Calculations on the band of the Si-O stretch of OH bonded to Si (mixed with the bend of OH bonded to Si; motion of the slab's own bonds; 8 modes per cell) at the reacting site before the step O-H* + MoCl5 → O-MoCl4* + HCl on SiO2(101) (α-cristobalite, 4.9 single silanols/nm²) (1.6 nm² supercell) with r2SCAN+rVV10 (remark: not checked against measurements) yield an infrared intensity (per cell, field normal to the surface) of 620 km/mol.